First-principles data

LDA run on B20 manganese monosilicide (P213), -1.2% uniaxial strain along [110] finished: DOS near E_F (about ±0.2 eV) = 0.655 states/eV per atom, spin polarization around the Fermi energy = -41.70 %, largest atomic spin magnetic moment = 1.074 μB; vs observed: unstrained MnSi (B20, P213): ordered moment 0.4 μB (for Mn, approximate, low-temperature helical phase)